First-principles data

With r2SCAN+rVV10 shifted to the HSE06 gap, we obtain for Tl4HfS4 [P-1] a computed offset of the absorption onset above the band gap of 0.26 eV, a threshold energy for direct absorption of 10 per micrometer of 2.70 eV, an α_direct at λ = 589 nm of 0.00 per μm and a theoretical maximum power conversion efficiency of a 0.5 μm thick solar cell from direct absorption of 14.3 %.

Calculations on monoclinic La6C2NCl3 [C2/m, no. 12] with DFT (r2SCAN) yield an unscreened Drude plasma frequency ħω_p of 3.27 eV, a smallest principal Drude plasma energy ħω_p of 1.25 eV, a lowest-energy plasmon of 11.44 eV, a total solar absorptance of an opaque surface of 59 %, a visible transmittance T_vis at a film thickness of 10 nm of 70 % and a bandwidth of hyperbolic dispersion of 0.55 eV.